First-principles data

1. a free-standing (011) film of 8 cation layers cut from polar orthorhombic (Pca21) HfO2, polar axis c, 1×2 cell, with 3 × (OH⁻ added on the positive face and H⁺ added on the negative face) per 74 Å² cell: r2SCAN+rVV10 (remark: not checked against measurements; includes the effect of the field from its faces' net charge; it may have no barrier to the lower form; only metastable) excess stress per face along the cell's 5.22 Å edge (positive if tensile) -1.36 N/m, excess stress per face perpendicular to the cell's 5.22 Å edge (positive if tensile) 2.30 N/m, magnitude of the shear excess stress per face along the cell's 5.22 Å edge 0.43 N/m